DFT results

Crystal  Case  Method  Remark  IR intensity loss per cell (equivalent single line of the same peak height) [km/mol]
uncovered (110) face of molybdenum  loss peak (mostly the umbrella of CH3 bonded to Si) in the infrared difference spectrum (after less before, reacting groups only, field normal to the surface, 20 cm-1 line width) of the step Cl* + SiMe3* → SiMe3Cl (earlier: SiMe3Cl dissociates at its bond to Cl), cell covering 1.1 square nanometres  r²SCAN+rVV10  not checked against measurements; the product may have lower forms  1.9